Computed values

Q: What does r2SCAN+rVV10 give for a surface Hf atom (bonded to 6 O, and to O of the adsorbate; 1.4 Å below the adsorbate-free surface's top heavy atom) beside intact adsorbed MoO2Cl2 on clean monoclinic HfO2(-111) surface (adsorption density 0.76 nm⁻²)?
A: The minimum Hf–O bond length is 2.11 Å, the maximum bond distance r_max(Hf–O) is 2.19 Å and the interatomic distance of the Hf-O bond (substrate to adsorbate) is 2.13 Å.